{"formula": "Rh4Cu2In2BC", "sg": "I4/mmm", "case": "+4.5% shear strain between [110] and [001]", "xc": "CHGNet 0.3.0 (machine-learned potential)", "strain energy [meV atom⁻¹]": 1.104, "tangential stress [GPa]": 0.597}